First-principles data

We ran HSE06 on the complex formed by a C dopant on a Si site and a C dopant on a N site (C(Si)–C(N)) in β-silicon nitride in P6₃/m (charge 0, spin 1/2, on the N site with 3 Si at a mean 1.73 Å, about Cs symmetry, nucleus: N with 3 Si at 1.73 to 1.74 Å, 2.85 Å from the atom with the most spin, mean of 2 alike) and found that its nitrogen-14 hyperfine interaction tensor eigenvalue closest to zero is 3.05 MHz, its intermediate-magnitude principal value of the ¹⁴N hyperfine tensor is 3.05 MHz, its largest-magnitude principal value of the ¹⁴N hyperfine tensor is 11.9 MHz and its core contribution to A_iso(¹⁴N) is -2.75 MHz.